Computed values

formula  symmetry  system  functional  remark  result  measured
TaWN2  P-6m2  (11-20) slab, film 8.7 angstroms in thickness  DFT (PBE)  -  E_surf 2.05 J m⁻²  -
ordered CsMg0.5Cd0.5Br3  P-3m1  (10-10) slab, film 6.6 angstroms in thickness  DFT (PBEsol)  -  ionization potential 5.80 eV  -
Sn2GeSeTe2  P3m1  (11-20) slab, film 8.7 angstroms in thickness  HSE06@PBE  -  computed direct gap Eg,dir 1.152 eV  -
PtCuSn2  P-6m2  neutral Vac_{Sn} (next to 6 Pt), supercell size: 32 atoms  DFT (PBEsol)  -  average nearest-neighbor outward relaxation at the defect site 0.033 Å; largest displacement of a host atom 0.074 Å  -
Li2MgZrO4  I-4m2  (100) slab, film 4.2 angstroms in thickness  r2SCAN meta-GGA  -  conduction band minimum below the vacuum level 1.16 eV  -
PbBi2TiO6  R3  neutral Li_{i}, 30-atom cell, chemical potentials of the pure elements  DFT (PBEsol)  -  defect formation enthalpy ΔHf -0.65 eV  -
ordered ZnSe0.5Te0.5  P3m1  (11-20) slab, film 8.3 angstroms in thickness  DFT-LDA  -  computed bandgap energy 1.90 eV  bulk ZnSe0.5Te0.5 (alloy, F-43m): band gap = 2.3 eV
Y2AlGaO6  R-3  -  revPBE  -  electron band mass 0.54 mₑ  -
Ni2AuSn  Fm-3m  -  DFT (PBE)  doubtful: it includes the strain energy of another functional's geometry  formation energy -0.01 eV per atom  -
TaFeP  Pnma  -  MACE-MPA-0 (machine-learned potential)  -  formation energy -0.84 eV per atom  -
AuCuSn2  P-3m1  -  DFT (PBEsol)  -  density of states within about 0.2 eV of the Fermi energy 0.325 states/eV per atom; ⟨vF⟩ 11.49 10⁵ m/s; G_Hill 32.18 GPa; VRH-averaged elastic modulus E 86.50 GPa; elastic tensor component C11 122.2 GPa; elastic tensor component C12 82.15 GPa  -
ordered In0.5Ga0.5S0.5Se0.5  R3m  2D form, 1 ML  HSE06@PBE  -  computed bandgap energy 2.13 eV  -
rutile (TiO2)  -  (001) slab, film 5.9 angstroms in thickness  DFT (PBEsol)  -  E_surf 1.10 J m⁻²  TiO2 (rutile, P42/mnm): mean surface energy = 2.2 J/m² (calorimetry)
ordered Mg0.75Zn0.25O  C2/m  neutral Vac_{Zn}, supercell size: 32 atoms  PBE+D3  -  total spin moment ms of the cell 1.961 Bohr magnetons; largest local magnetic moment (spin contribution) 0.173 Bohr magnetons  -
ordered W0.5Mo0.5S0.25Se1.75  P3m1  neutral S_{i}, 36-atom cell, chemical potentials of the pure elements  DFT-LDA  doubtful: it includes the strain energy of another functional's geometry  defect formation enthalpy ΔHf 1.07 eV  -
Co3O4  Fd-3m  Mg_{Co} (4-fold site), 1 of 12 replaced  DFT (PBEsol)  -  cell parameter a 7.999 Å; mean dopant-site bond length (CN = 4) 1.945 Å; relative change in mean atomic volume 0.993 %  -
In3Al2As2Sb3  R3m  -  PET-MAD-S 1.6 (machine-learned potential)  -  softest optical mode frequency at q = 0 (negative if unstable) 28.33 1/cm  -
SnOS  P213  (001) slab, film 11.5 angstroms in thickness  HSE06@PBE  -  computed direct gap Eg,dir 2.051 eV  -
WGeSi  Fmm2  (010) slab, film 7.0 angstroms in thickness  DFT (PBE)  -  E_surf 1.86 J m⁻²  -
TiMo3Al3  R3  Zr_{Ti}, 1 of 5 replaced  MACE-MPA-0 (machine-learned potential)  -  energy of substitution 0.66 eV  -
VCo2Sn  Fm-3m  Pb substituting for Sn, 1 in 8  r2SCAN meta-GGA  -  density of states within about 0.4 eV of the Fermi energy 0.610 states/eV per atom; near-EF spin polarization 94.00 %; total spin moment ms of the cell 24 Bohr magnetons; largest local magnetic moment (spin contribution) 1.196 Bohr magnetons  -
VMoNi4  C2/m  (110) slab, film 9.8 angstroms in thickness  r2SCAN meta-GGA  -  vacuum work function 4.47 eV  -
Li2TiO3  C2/c  (010) slab, film 8.6 angstroms in thickness  DFT (PBEsol)  -  conduction band minimum below the vacuum level 4.31 eV  -
ordered Ge0.375Si0.625  R3m  -  DFT (PBE)  -  cell parameter a 3.936 Å; cell parameter along the c axis 38.52 Å  -